[EAM (force field)] FeCo9 in Amm2, -1% uniaxial strain along [010]: V/N = 11.1 Å³ per atom
[PET-OMat-S+D3(BJ) (machine-learned potential)] I2K4O in I4/mmm, (100) plane strained biaxially by +1%: V/N = 34.6 Å³ per atom
[DFT-LDA] P (elemental phosphorus) in Cmce: electronic DOS in a window of about ±0.2 eV centered on the Fermi energy = 0.052 states/eV per atom
[GGA-PBE] MnSi3V in Cmcm: V/N = 13.7 Å³ per atom